First-principles data

Crystal	Symmetry	Case	Functional	Remark	Result
ZrS₂I₂	-	As substitutional on S (AsS) (site 2 of 2) in a sheet, sublattice concentration 1/12	HISS	-	electron affinity 4.88 eV
Mo₆Ag (010)	Fmmm	6.6 Å thick	PBEsol	-	work function 4.79 eV
Ag₃Al₅	P4mm	Ge substitutional on Al (GeAl) (site 5 of 5), sublattice concentration 1/20	r²SCAN	-	lattice constant a 2.862 Å; lattice constant c 16.00 Å; mean distance from the doped site to its 12 nearest neighbours 2.879 Å; change in volume per atom 0.552 %
MgPdF₄	Cmmm	-	PBEsol	without LO-TO splitting	top optical phonon 472 cm⁻¹
Mg4La6BC	C2/m	-	PBEsol	-	mean distance from C to its 6 nearest neighbours 2.572 Å; mean distance from B to its 6 nearest neighbours 2.694 Å
Y₄RuCu₃	-	(110) surface slab, with a thickness of about 7 Å	HSE06	-	calculated band gap 0.00 eV
La2Pd4Al3Si	P-4m2	-	MS0	-	density of states within about 0.4 eV of the Fermi level 0.606 states/eV per atom
Ti₄Al₃	P6₃/m	-	EAM (force field)	-	volume 17.6 Å³ per atom
Cs₂LiMnO₄	Cmc2₁	F substitutional on O (FO) (site 2 of 3), sublattice concentration 1/16	r²SCAN	-	net spin moment of the cell 9 μB; largest spin moment on one atom 2.385 μB
Cs₂SnCl₄Br₂	I4/mmm	-	LDA	-	mean electron mass 0.53 electron masses
Au4Al	I4/m	(001) surface, 9.5 Å film	PBEsol	-	density of states within about 0.2 eV of the Fermi level 0.362 states/eV per atom
HfAuAl (112̄0)	P6̄m2	11.0 Å thick	r²SCAN	-	work function 4.59 eV
SrPtZn	P6̄m2	Ni substitutional on Zn (NiZn), sublattice concentration 1/8	optB88-vdW	-	density of states within about 0.4 eV of the Fermi level 0.449 states/eV per atom
Cd₃ZnS₃Te (010)	Cm	8.3 Å thick	HISS	-	ionization potential 6.67 eV
InGa2Te4	I-4	neutral Ga vacancy, 35-atom cell	HSE06	-	density of states within about 0.4 eV of the Fermi level 0.245 states/eV per atom
Mn₂SnS₆	C2/m	neutral Mn self-interstitial (Mnᵢ), cell size N_atoms = 27	LDA	-	net spin moment of the cell 21 μB; largest spin moment on one atom 3.914 μB
NbPdGe	P6̄2m	neutral Pd antisite on the Ge site (PdGe) (next to 3 Nb and 6 Pd), cell size N_atoms = 27	MS-PBEl	-	density of states within about 0.4 eV of the Fermi level 0.632 states/eV per atom
La₂YLu₃O₉	P3m1	-	PBEsol	-	elastic constant C13 99.79 GPa; elastic constant C33 163.8 GPa; elastic constant C44 77.28 GPa; Poisson's ratio (Hill average) 0.384
Cd₂Hg₂SiGeSe₈	C2	-	LDA	doubtful: it includes the strain energy of another functional's geometry	energy of mixing from CdHgGeSe4 and CdHgSiSe4 in the I-4 structure 0.423 meV/atom
Fe₇Ni	I4/mmm	-	PBEsol+DMFT	-	largest lasting moment of a d shell in the paramagnet 1.841 μB; largest instantaneous moment of a d shell 2.377 μB
TaPd₆Te	P4/mmm	neutral Pd antisite on the Te site (PdTe), cell size N_atoms = 32	r²SCAN	-	density of states within about 0.4 eV of the Fermi level 0.459 states/eV per atom
Ta₂Mo₂S₇Te	P3m1	neutral missing S atom (VS) (site 7 of 7), cell size N_atoms = 36	SG4	-	density of states within about 0.4 eV of the Fermi level 0.360 states/eV per atom
HfZrNi3	Cmc21	-	N12	-	energy of formation -0.40 eV per atom
HP-clinoenstatite MgSiO₃	-	Ge substitutional on Si (GeSi), sublattice concentration 1/12	PBEsol+D3	doubtful: it includes the strain energy of another functional's geometry	substitution energy 3.61 eV